DFT results

interstitial O in a non-crystalline In-Ga-Zn mixed oxide (In:Ga:Zn = 1:2:1 by moles of metal), charge -2, as an oxide ion, with O bonded to Ga at 1.85 Å, Ga at 1.93 Å, Zn at 1.94 Å
functional: DFT-r2SCAN
remark: a learned potential made the glass
harmonic wavenumber of the highest localised defect vibration (host immobilised): 622 cm-1
QTAIM charge of that O atom: -1.31 e